Calculated properties

We ran PBE0-D3(BJ)//ωB97X-D3(BJ) on the gas-phase dissociative electron attachment e⁻ + SnMe2F2 → SnMe2F⁻ + F (remark: not checked against measurements) and found that its thermochemical threshold energy at 0 K is 3.03 eV. We ran RPBE on a regular Si-O bond near the boundary between an amorphous SiO$_2$ layer and its amorphous InGaZnO$_4$ underlayer (model 2) (2.1 Å into the amorphous SiO2 from interface 1, total charge 0, reaction: Si-O + HCl → Si-Cl + H-O) (remark: one path at one site in one model; may include a change elsewhere in the stack; not checked against measurements) and found that its forward barrier is 1.27 eV, its reverse barrier is 0.42 eV and its reaction energy (final less initial state) is 0.85 eV.